Within DFT-r2SCAN, SnCd3SSe3 (space group I4mm, no. 107) (on the lattice of SnGe3SSe3) is found to have an optical reflectance for 589 nm light of 37.72 %, a n(589 nm) of 3.407, an Im(ñ) at 589 nm of 1.569, a n(193 nm) of 1.340 and an Im(ñ) at 193 nm of 1.782.
TaP (space group Cmcm, no. 63) (+1% biaxial strain in the (001) plane) was studied in DFT-PBEsol, where its optical reflectance for 589 nm light equals 53.64 %, its n(589 nm) equals 3.481, its Im(ñ) at 589 nm equals 3.156, its n(193 nm) equals 2.295 and its Im(ñ) at 193 nm equals 2.612.
Tl2AlF6 (space group C2/m) was studied in DFT-PBEsol, where its optical reflectance for 589 nm light equals 4.363 %, its n(589 nm) equals 1.455, its Im(ñ) at 589 nm equals 0.241, its n(193 nm) equals 1.750, its Im(ñ) at 193 nm equals 0.642 and its minimum optical phonon frequency ω_min at the Γ point (imaginary modes negative) equals 26.09 cm^-1.
Cu3PTe4 (space group P-43m, no. 215) was studied in DFT-PBEsol, where its optical reflectance for 589 nm light equals 42.94 %, its n(589 nm) equals 2.581, its Im(ñ) at 589 nm equals 2.296, its n(193 nm) equals 1.346 and its Im(ñ) at 193 nm equals 2.089.
Within DFT-r2SCAN, MnAu5 (space group Pmmn, no. 59) (spins alternating (010) planes) is found to have an optical reflectance for 589 nm light of 69.08 %, a n(589 nm) of 1.558, an Im(ñ) at 589 nm of 3.689, a n(193 nm) of 1.355 and an Im(ñ) at 193 nm of 1.435.
Ti2VMoS8 (space group Pmm2, no. 25) was studied in rMS-RPBEl, where its optical reflectance for 589 nm light equals 35.54 %, its n(589 nm) equals 3.635, its n(193 nm) equals 1.403 and its Im(ñ) at 193 nm equals 2.004.
Within v2-sregTM, MgPdAu6 (space group I4/mmm, no. 139) (-2.4% biaxial strain in the (001) plane) is found to have an optical reflectance for 589 nm light of 63.20 %, a n(589 nm) of 1.683, an Im(ñ) at 589 nm of 3.330, a n(193 nm) of 1.423 and an Im(ñ) at 193 nm of 1.512.
gamma-GeTe (space group Pnma, no. 62) was studied in r²SCAN+rVV10 (remark: doubtful: the k-mesh, or the interpolation on it, may be too coarse), where its optical reflectance for 589 nm light equals 68.42 %, its n(589 nm) equals 4.147 and its Im(ñ) at 589 nm equals 5.103. Measurements on GeTe (R3m) find a refractive index of 6 (polycrystal, 298 K, zero-frequency limit, electronic part only).
SrGa2PtO6 (space group R-3) was studied in DFT-HSE06, where its optical reflectance for 589 nm light equals 10.50 %, its n(589 nm) equals 1.959, its Im(ñ) at 589 nm equals 0.000, its n(193 nm) equals 2.612 and its Im(ñ) at 193 nm equals 1.198.
Within DFT-PBEsol, ZrMo2CrN4 (space group P3m1) is found to have an optical reflectance for 589 nm light of 63.22 %, a n(589 nm) of 2.582, an Im(ñ) at 589 nm of 3.905, a n(193 nm) of 2.375 and an Im(ñ) at 193 nm of 2.006.
MgHfYAg (space group P4mm) was studied in revTPSS, where its optical reflectance for 589 nm light equals 58.84 %, its n(589 nm) equals 2.711, its Im(ñ) at 589 nm equals 3.546, its n(193 nm) equals 1.095 and its Im(ñ) at 193 nm equals 1.699.
Pd6Cu2B (space group Fm-3m, no. 225) (+3% biaxial strain in the (001) plane, other dimensions held) was studied in DFT-PBEsol, where its optical reflectance for 589 nm light equals 63.39 %, its n(589 nm) equals 2.075, its Im(ñ) at 589 nm equals 3.635, its n(193 nm) equals 1.512 and its Im(ñ) at 193 nm equals 1.631.